First-principles data

L10 CoNi(110), 5.1-Å-thick slab by TM => work function Φ 4.79 eV
Ge7SbSSe6Te (space group P1, triclinic), large pair separation by r²SCAN+rVV10 (remark: doubtful: the reference from which the result counts may be unsound) => pair binding energy (negative = bound) -0.064 eV
AlCo7Si8 (space group P1), close pair by r2SCAN => pair binding energy (negative = bound) 0.151 eV
Cd5S3Te2 (space group Cm, monoclinic), substitutional P impurity at the S site (P(S)) (site 3 of 3), sublattice concentration 1/9 by HLE16 => theoretical max. energy gap near E_F 1.696 eV, theoretical energy gap between occupied and unoccupied states 0.000 eV [observed: CdS0.6Te0.4 (alloy): optical gap = 1.54 eV (film, direct allowed transition, Tauc plot)]
CaAg4Zn2 (space group I4/mmm), (100) surface, 10.4 Å film by HSE06 => theoretical energy band gap 0.00 eV
MgHg3Zn2S6 (space group Cm, monoclinic), neutral Hg-on-Zn antisite defect (Hg(Zn)) (site 2 of 2), supercell size: 36 atoms by r2SCAN => theoretical max. energy gap near E_F 1.027 eV, theoretical energy gap between occupied and unoccupied states 1.027 eV
Mg2Cd3S4Te (space group R3m, rhombohedral) by HSE06 => theoretical energy band gap 1.25 eV
Sr3PdSn3Bi2 (space group P31m, trigonal), neutral Sn-on-Bi antisite defect (Sn(Bi)), supercell size: 27 atoms by HSE06 => density of states N(E) averaged over approximately E_F ± 0.4 eV 0.386 states/eV per atom
zinc-blende InN, substitutional Li impurity at the In site (Li(In)), sublattice concentration 1/27 by LDA (remark: doubtful: it includes the strain energy of another functional's geometry) => ΔE_sub 2.63 eV
BaMoWO6 (space group P312, trigonal) by PBEsol (remark: doubtful: the cell and its end members may not have kept one structure) => alloy formation enthalpy from the P-31m parent compounds BaW2O6 and BaMo2O6 -34.74 meV atom⁻¹
Ca2Pd9Sb4 (space group P-3m1, trigonal) by PET-MAD-S 1.6 (machine-learned potential) => bulk elastic modulus 97 GPa
Au4CuGa, (010)-oriented slab, ~11 Å thick ({001} of the parent tetragonal lattice), outermost Au replaced by Pd by r2SCAN (remark: doubtful) => density of states N(E) averaged over approximately E_F ± 0.2 eV 0.470 states/eV per atom